DFT results

rev-vdW-DF2 gives atomic H adsorbed on Mo(110) precovered with 7.1 CH3 per nm² (1.12 nm² cell) a shortest H–Mo bond length between adsorbate and surface of 1.90 Å.